Computed values

According to HSE06@PBE, ordered Ge0.25Si0.75O2 [Cmmm, orthorhombic] (under biaxial strain of +3% in the (010) plane) has a computed minimum direct energy gap of 4.814 eV.
According to PBE, delta′-niobium nitride [P6_3/mmc, hexagonal] has a crystal density of 8.272 g/cm3, an avg. NN distance rNN of 2.215 Å, a lattice parameter along the a axis of 2.983 Å, a unit-cell parameter c of 5.569 Å and a Nb-site bond length averaged over the 6 nearest neighbours of 2.215 Å. Experimentally, it has a = 2.968, c = 5.535 Å (δ', anti-NiAs type, nominal formula, NbNx). Experimentally, NbN (cubic, Fm-3m) has a density of 8360 kg/m³, or 8.36 g/cm³.
According to TPSS, ordered Ta0.5Nb0.5C [P4/mmm, tetragonal] (remark: doubtful) has an average electron speed at the Fermi level of 8.548 10⁵ m/s.
According to WC, Fe2PtPd9 [P4/mmm] has a magnetic moment per atom of 0.8 μB per atom.
At the MS2 level, intermetallic Fe3Co2Ni7 [Pmm2, orthorhombic] (under biaxial strain of +3.6% in the (001) plane) shows an electronic DOS in a window of about ±0.4 eV centered on the Fermi energy of 0.553 states/eV per atom, a spin polarisation in the vicinity of the Fermi level of -44.21 % and a largest atomic spin magnetic moment of 3.025 μB.
At the PBE level, GeTi2O6 [C2] shows an enthalpy of formation of -2.6 eV/atom.
At the r2SCAN level, intermetallic Ru9Rh [P-6m2, hexagonal] (under biaxial strain of -2.4% in the (0001) plane) shows a cell volume per atom of 13 A^3/atom.
At the PBE level, Li2AgF3 (lithium silver fluoride) [P6_3/mcm, hexagonal] (remark: doubtful) shows a direction-averaged hole mass mh (harmonic mean) of 1.317 m₀.
At the PBE level, cotunnite-type CaH2 [Pnma] (-2.4% biaxial strain in the (010) plane, other dimensions held) shows an ε(0) of 11.
According to r2SCAN, SrCu2O2 [I41/amd] (+2% biaxial strain in the (110) plane, other dimensions held) has an avg. NN distance rNN of 1.988 Å, a min. O–1NN distance of 1.853 Å and a maximum distance from O to its first-shell neighbors of 1.853 Å.
At the LDA level, rock salt yttrium arsenide [Fm-3m, cubic] (remark: without LO-TO splitting) shows a top zone-centre optical mode of 196 cm-1.
According to PBE, In2AlSbAs2 [I-4m2, tetragonal] (under biaxial strain of -3% in the (001) plane) has a cell volume per atom of 29 A^3/atom.